| formula | case | method | remark | harmonic wavenumber [cm-1] |
|---|---|---|---|---|
| low quartz (SiO₂) | C replacing Si complexed with a Cu interstitial defect, charge 0, C1 symmetry, local vibrational mode: the highest of 3, mainly a stretch of O-C | HSE06 at r²SCAN's lattice | its lab check passed, but had no case like this | 1469 |